{"compound": "amorphous InAlGaSiOx (In:Al:Ga:Si = 53:30:11:6)", "method": "r²SCAN+rVV10", "remark": "a learned potential made the glass", "minimum thermal conductivity at 300 K (Cahill-Pohl model) [W/(m K)]": 1.0, "Cahill-Pohl minimum thermal conductivity at high temperature [W/(m K)]": 1.1, "longitudinal sound velocity [km s⁻¹]": 5.38, "transverse elastic wave velocity [km s⁻¹]": 2.78}
{"compound": "amorphous Zr-La-O-N (cation ratio Zr:La = 54:46, N/(N+O) = 0.11)", "method": "r²SCAN+rVV10", "remark": "a learned potential made the glass", "specific heat capacity in the harmonic approximation at 100 K [J g⁻¹ K⁻¹]": 0.173, "specific heat capacity in the harmonic approximation at 150 K [J g⁻¹ K⁻¹]": 0.255, "specific heat capacity in the harmonic approximation at 200 K [J g⁻¹ K⁻¹]": 0.314, "specific heat capacity in the harmonic approximation at 250 K [J g⁻¹ K⁻¹]": 0.355, "specific heat capacity in the harmonic approximation at 300 K [J g⁻¹ K⁻¹]": 0.384, "specific heat capacity in the harmonic approximation at 400 K [J g⁻¹ K⁻¹]": 0.419}
{"compound": "amorphous ZrTiWOx (Zr:Ti:W = 50:33:17)", "method": "r²SCAN+rVV10", "remark": "a learned potential made the glass", "electronic dielectric constant": 4.85, "ε(0)": 23.9}
{"compound": "amorphous Sb9As7Se84", "method": "r²SCAN+rVV10", "remark": "a learned potential made the glass; this method failed its lab check; its conductivities tend to be low", "vibrational thermal conductivity at 100 K in the Allen–Feldman model [W/(m K)]": 0.125, "vibrational thermal conductivity at 150 K in the Allen–Feldman model [W/(m K)]": 0.131, "vibrational thermal conductivity at 200 K in the Allen–Feldman model [W/(m K)]": 0.133, "vibrational thermal conductivity at 250 K in the Allen–Feldman model [W/(m K)]": 0.134, "vibrational thermal conductivity at 400 K in the Allen–Feldman model [W/(m K)]": 0.135, "vibrational thermal conductivity at 500 K in the Allen–Feldman model [W/(m K)]": 0.136}
{"compound": "amorphous Si-Al-O-N (cation ratio Si:Al = 74:26, N/(N+O) = 0.68)", "method": "DFT (r2SCAN)", "remark": "a learned potential made the glass", "ε_s": 8.033}
{"compound": "amorphous TiNbBiSiOx (Ti:Nb:Bi:Si = 58:23:14:5)", "method": "r²SCAN+rVV10", "remark": "a learned potential made the glass; this method failed its lab check; its conductivities tend to be low", "vibrational thermal conductivity at 600 K in the Allen–Feldman model [W/(m K)]": 1.11}
{"compound": "amorphous Si-Ca-Zr-O-N (cation ratio Si:Ca:Zr = 68:25:7, N/(N+O) = 0.05)", "method": "DFT (r2SCAN)", "remark": "a learned potential made the glass", "ε_s": 6.925}
{"compound": "amorphous InSnGaWOx (In:Sn:Ga:W = 41:23:19:17)", "method": "r²SCAN+rVV10", "remark": "a learned potential made the glass; this method failed its lab check; its conductivities tend to be low", "AF thermal conductivity at 300 K [W/(m K)]": 0.712, "thermal diffusivity (300 K) [mm²/s]": 0.296}